Calculated properties

derived from the filling of voids (a learned potential's choice of filling) predicts that YNbO4 (P2/c) (element: Li) has a Li insertion capacity of 106 mAh/g.

r²SCAN predicts that vanadium pentoxide (C2/m, no. 12) (element: Li) has a Li insertion capacity of 72 mAh/g.